| Formula | System | Method | N–Ga distance to the 4 nearest Ga neighbors [angstrom] |
|---|---|---|---|
| gallium antimonide | point defect N_Sb, neutral | GGA-PBEsol | 2.10 |